DFT results

MACE-MPA-0 (machine-learned potential) run on rhombohedral LaAlO3 (#167), Zn atom occupying an Al lattice site, 1 in every 14 substituted finished: ΔE_sub = 5.14 eV
HSE06 run on cubic ZrV2O7 (#205), H atom occupying an O lattice site (next to 1 V), 1 in every 28 substituted finished: calculated largest energy gap near the Fermi level = 2.085 eV, calculated highest occupied to lowest unoccupied eigenvalue gap = 2.085 eV, total spin moment per cell = 1 μ_B, highest spin moment of any atom = 0.730 μ_B [lab value: undoped ZrV2O7 (Pa-3): optical gap 2.05 eV (ceramic, 298 K, UV-vis absorption)]
PBEsol run on intermetallic Fe3Ir8, (100) thin film, ≈8-Å-thick layer, film plane {510} in the underlying cubic frame, outermost Ir exchanged for Pt finished: nearest-neighbor distance averaged over all atoms = 2.571 Å, vertical distance between the top and bottom atoms = 7.556 Å, distance from a substituted site to the nearest host atom in the film = 2.585 Å
PBEsol run on orthorhombic Pb2CdTe3 (lead cadmium telluride) (#71), (001) slab, 6.6 Å thick film finished: vacuum work function = 4.27 eV